DFT results

Crystal	Symmetry	Theory	Calculated band gap [eV]
Na3PaSn2Te6	C2/m	HSE06	1.39